DFT results

When SnScCuS3 in Cmc21 is calculated with DFT (r2SCAN), the energy above the hull (EAH) is 31 meV atom⁻¹, the cohesive energy is 4.47 eV/atom, the ρ_calc is 4.39 g/cc and the DFT+SOC formation energy is -1.123 eV/atom. We ran DFT (r2SCAN) on In2AgSr3Ba3 in P-62m and found that its ωp is 1.81 eV, its rms Fermi velocity ⟨v_F²⟩^(1/2) is 2.69 ×10⁵ m/s, its product of electrical resistivity ρ and carrier mean free path λ is 46.8 ×10⁻¹⁶ Ω m², its minimum plasma energy ħω_p is 1.38 eV, its maximum plasma energy ħω_p is 2.45 eV and its figure of merit ρλ along the optimal transport axis is 29.2 ×10⁻¹⁶ Ω m². We ran DFT (r2SCAN) on In3Pd4Zr2 in P-3m1 and found that its bulk modulus B0 is 130 GPa. We ran r2SCAN+rVV10 on La4GeBiS2 in P2/m and found that its La 5d contribution to N(EF) in states per eV per La atom is 0.44, its La 4f contribution to N(EF) in states per eV per La atom is 0.071, its Ge 4s contribution to N(EF) in states per eV per Ge atom is 0.001, its Ge 4p contribution to N(EF) in states per eV per Ge atom is 0.15, its Bi 6s contribution to N(EF) in states per eV per Bi atom is 0.001 and its Bi 6p contribution to N(EF) in states per eV per Bi atom is 0.098. We ran DFT (r2SCAN) on GaIr4Ti5 in P4/mmm and found that its ωp is 4.86 eV, its rms Fermi velocity ⟨v_F²⟩^(1/2) is 3.70 ×10⁵ m/s, its product of electrical resistivity ρ and carrier mean free path λ is 8.39 ×10⁻¹⁶ Ω m², its minimum plasma energy ħω_p is 3.01 eV, its maximum plasma energy ħω_p is 5.55 eV and its figure of merit ρλ along the optimal transport axis is 6.52 ×10⁻¹⁶ Ω m². When AlMnPt2 in I4/mmm is calculated with DFT (r2SCAN), the magnetic moment per atom is 0.00 μ_B/atom. We ran DFT (r2SCAN) on Tl3Cd2SbO6 in C2/m and found that its energy above the hull (EAH) is 40 meV atom⁻¹, its cohesive energy is 3.48 eV/atom, its ρ_calc is 9.32 g/cc and its DFT+SOC formation energy is -1.110 eV/atom. When IrSiTe in P21/c is calculated with r2SCAN shifted to the HSE06 gap, the refractive index at 589 nm nearly normal to the ab plane is 4.53, the index of refraction at 10° to the a-axis for a wavelength of 589 nm is 4.93 and the refractive index for 589 nm light polarised parallel to the b-axis is 5.14.